[rev-vdW-DF2//r²SCAN+rVV10] bare GaSb(110), etch step Br2(g) → 2 Br (each on 1 Ga) (Br2 breaking its Br-Br bond), 1.58 nm² cell (remark: not checked against measurements): ΔE_rxn from isolated reactants to product = -2.72 eV
[rev-vdW-DF2] the reaction HCOOH* → HCO* + OH* on Ru(0001) precovered with 1.9 chd per nm², 1.59 nm² cell, chd: 1,3-cyclohexadiene (remark: not checked against measurements; an adsorbed state may be short-lived): ΔE_r (each adsorbed species calculated separately) = -0.60 eV
[RPBE//r²SCAN+rVV10] clean GaN(10-10) surface, etch step *GaBr + HBr(g) → *GaBr-Br + H (on 1 N), where Br is shared with Ga (HBr splitting its H-Br bond; once the site has reacted with 1 HBr), 0.99 nm² cell (remark: not checked against measurements; other bonds change too; the product isn't quite the equation's): ΔE_rxn from isolated reactants to product = -2.05 eV
[HSE06-D3(BJ)//r²SCAN+rVV10] Si(111) whose top-layer Si atoms each carry one H, etch step (*Si)SiBr3 + Br(g) → *Si• + SiBr4(g) (Br• breaking the last Si-Si back bond; once the site has reacted with 2 HBr), 1.15 nm² cell (remark: not checked against measurements; the path was followed in a higher electronic state; without the halogen atom's spin-orbit coupling): energy of the adsorbed products relative to the separated reactants, before desorption = -2.38 eV
[r²SCAN+rVV10//rev-vdW-DF2] reaction Al(Me-amd)(C2H5)* → Al(Me-amd)* + C2H5* on Al/Cu-terminated η2-CuAl(001) (axes b < c < a), Me-amd: N,N'-dimethylacetamidinate (remark: this method puts whole depositions too far uphill): ΔE_r (each adsorbed species calculated separately) = 0.84 eV
[rev-vdW-DF2] the reaction Hf(N(CH3)2)3(NH)* → Hf(HN(CH3)2)(N(CH3)2)2N* on Hf/N-terminated HfN(100) (remark: this method puts whole depositions too far uphill): ΔE_r (each adsorbed species calculated separately) = 0.73 eV
[rev-vdW-DF2] loss of one H atom from adsorbed CH3CCHCCH2 to the surface, forming CH3CCHCCH* and H*, on Al-terminated NiAl(100) (remark: not checked against measurements): ΔE_r (each adsorbed species calculated separately) = 0.05 eV
[rev-vdW-DF2] the reaction CHC(O)CHCO* + O* → CC(O)CHCO* + OH* on Rh(100) (remark: not checked against measurements): ΔE_r (each adsorbed species calculated separately) = 0.01 eV
[RPBE//r²SCAN+rVV10] otherwise bare AlN(0001) with a 2x2 array of Al adatoms, reaction SiH2Cl2(g) → SiH2Cl* + Cl* (dissociative adsorption; SiH2Cl goes to the Al rest atom and Cl to the Al adatom) at an adatom and the nearest rest atom (bare Al and bare Al), 1.00 nm² cell (remark: not checked against measurements): energy of reaction from the separated reactants to the product, minimized over the sites tried = -1.24 eV
[RPBE//r²SCAN+rVV10] hydroxylated m-HfO2(-111) with 2.3 terminal and 2.3 bridging OH groups per nm², reaction O-Hf(NEtMe)3* + O → O-HfO(NEtMe)2* + NEtMe (ligand's substitution by a radical; following O-H* + Hf(NEtMe)4 → O-Hf(NEtMe)3* + HNEtMe; the grafted Hf is bonded to two O of the surface), 1.31 nm² cell (remark: not checked against measurements): reaction energy after desorption of the gaseous product, relative to the separated reactants = -3.68 eV, energy change from the separated reactants to the separated products, at the energetically preferred site found = -3.60 eV
[RPBE//rev-vdW-DF2] Me-amd loss from adsorbed Al(Me-amd)(CH3)2 on Co(0001), giving adsorbed Al(CH3)2 and adsorbed Me-amd, Me-amd: N,N'-dimethylacetamidinate (remark: this method puts whole depositions too far uphill): ΔE_r (each adsorbed species calculated separately) = 0.20 eV
[rev-vdW-DF2] step Zr(CH3)F3* + H* -> ZrF3* + CH4* over Al-terminated D0₂₃ ZrAl3(110) (remark: this method puts whole depositions too far uphill): ΔE_r (each adsorbed species calculated separately) = 0.47 eV
[r²SCAN+rVV10//rev-vdW-DF2] the reaction CHNH2* → CNH2* + H* on Pt(111) (remark: not checked against measurements): ΔE_r (each adsorbed species calculated separately) = -0.45 eV
[optB88-vdW//rev-vdW-DF2] SiClN(C(CH3)(NCH3))(CH3)* → SiN(C(CH3)(NCH3))(CH3)* + Cl* step on NiSi(010) (Ni/Si termination, axes b < a < c) (remark: not checked against measurements): ΔE_r (each adsorbed species calculated separately) = -0.04 eV
[rev-vdW-DF2] the reaction SiF3N(CH3)2* → SiF2N(CH3)2* + F* on Co/Si-terminated CoSi2(110) (remark: not checked against measurements): ΔE_r (each adsorbed species calculated separately) = -0.56 eV
[r²SCAN+rVV10//rev-vdW-DF2] SiHI2–H bond-breaking step SiH2I2* → SiHI2* + H* on Si-terminated Mo3Si(110) with 3.0 CO nm⁻² preadsorbed, 1.35 nm² cell (remark: not checked against measurements; it may split as it lands): ΔE_r (each adsorbed species calculated separately) = -0.21 eV
[rev-vdW-DF2] the reaction Ta(CH3)3Cl* → Ta(CH3)2Cl* + CH3* on Al-terminated Al3Ta(110) precovered with 2.9 C2H5 per nm², 1.4 nm² cell (remark: this method puts whole depositions too far uphill): ΔE_r (each adsorbed species calculated separately) = 0.03 eV
[HSE06-D3(BJ)//r²SCAN+rVV10] slab of Ge(111) whose top-layer atoms are each capped with one H, etch step (*Ge)SiBr3 → *GeBr + SiBr2(g) (SiBr2 leaving), 1.25 nm² cell (remark: not checked against measurements): ΔE (adsorbed products, before desorption) = 1.52 eV
[rev-vdW-DF2] reaction Si2H6* → 2 SiH3* on Ni-terminated δ-Ni2Si(100) (axes b < a < c) precovered with 2.9 PF3 per nm², 1.05 nm² cell (remark: not checked against measurements; the layer rearranges into a higher form than its reference, and a lower one may exist; it may split as it lands): ΔE_r (each adsorbed species calculated separately) = -0.57 eV
[ωB97M-V//r²SCAN+rVV10] GaF3(01-12) (5-fold-coordinated site), ligand transfer F* + TiCl4 → Cl* + TiFCl3, which hands Cl to a top Ga atom (originally bonded to 5 F), 2.01 nm² cell (remark: not checked against measurements; the ligand ends on another atom): ΔE_rxn from the most strongly bound state found to the separated products = 1.61 eV
[RPBE//rev-vdW-DF2] H scission step SiH3OC(CH3)(CHC(CH3)(O))* → SiH2OC(CH3)(CHC(CH3)(O))* + H* on the (100) facet of Ir (remark: not checked against measurements; a lower, chelated state may have been missed): ΔE_r (each adsorbed species calculated separately) = -1.90 eV
[HSE06-D3(BJ)//r²SCAN+rVV10] fluorinated β-Ga2O3(010) with 11.6 F/nm², ligand transfer F* + SiH2Cl2 → Cl* + SiH2FCl, which hands Cl to a top Ga atom (originally bonded to 3 F and 2 O), 1.37 nm² cell (remark: not checked against measurements; the ligand ends on another atom; the surface is metastable, as it has a lower form): ΔE_r from isolated reactants to desorbed products = -0.81 eV, energy change on desorption of the gaseous product = 0.13 eV
[rev-vdW-DF2] reaction H2* → 2 H* on Al-terminated Al3Ti(110) precovered with 21.4 H per nm², 1.4 nm² cell (remark: not checked against measurements; the surface itself rearranges): ΔE_r (each adsorbed species calculated separately) = 0.33 eV
[r²SCAN+rVV10] amorphous MgAl2O4, reaction Mg-O + HF → Mg-F + H-O of one molecule with one Mg-O bond, lowest found in a search over such bonds (remark: this method missed its lab check on reaction energies; a learned potential made the glass; the search is unsure in glasses with a metal; the attacked bond doesn't fully break; includes a lasting rearrangement of the glass): reaction energy ΔE referenced to the isolated molecule and the bare glass, negative if favorable = -1.93 eV